Compound, Space group, System, Method, Remark, Result
Ga6Se5S, P3m1, "neutral Ga vacancy (site 6 of 6), 36-atom cell", rVV10, doubtful, net spin magnetization integrated over the cell 0.096 μB; max. atomic spin moment ms 0.006 μB
Ti₂TaMo₃(110) slab, P4mm, slab thickness = 4.4 Å, r2SCAN+SOC, doubtful: it includes the strain energy of another functional's geometry, specific surface energy 2.5 J m-2
In7AlSb8, Amm2, "neutral Al interstitial, 32-atom cell, from the pure elements", mBEEF, doubtful: it includes the strain energy of another functional's geometry, formation energy 2.0 eV
VMo₃Ge₅Si₃, Pm, "neutral vanadium-on-molybdenum antisite (site 1 of 3), periodic cell with 24 atoms", DFT-LDA, -, D(E) averaged from about 0.4 eV below to about 0.4 eV above EF 0.355 states/eV per atom
Ca2WO5, C2, "(001) surface, 10.7 Å film", BEEF-vdW, -, theoretical VBM–CBM gap 3.6 eV
LaGa₃, P6₃/mmc, "neutral vacant lanthanum site, 24-atom cell, Ga-rich growth conditions", DFT-LDA, doubtful: it includes the strain energy of another functional's geometry, formation energy 2.0 eV
Y₂InP, R3̄m, -, SevenNet-0 (machine-learned potential), -, softest optical mode frequency at q = 0 (negative if unstable) 87.72 1/cm
CsVCl6, F-43m, "Sn substituting for V, 1 in 4", DD-PBE0, -, theoretical width of the largest electronic gap close to EF 1.808 eV; max. atomic spin moment ms 0.114 μB
Co₃Si, Cmcm, -, CHGNet 0.3.0 (machine-learned potential), -, V/N 11 Å³ per atom
Ca₂RhF₈(001) slab, C2/m, slab thickness = 4.2 Å, GGA-PBEsol, -, magnetic moment per atom 0.1 μ_B/atom
GaGeSb, R-3m, "neutral H interstitial, 24-atom cell, from the pure elements", PET-OMat-S (machine-learned potential), -, formation energy 1.0 eV
Mg₂BiPO₆, Cmcm, "germanium at the bismuth position, substitution level 1/4", r²SCAN, -, theoretical width of the largest electronic gap close to EF 1.636 eV; theoretical energy gap between occupied and unoccupied states 1.636 eV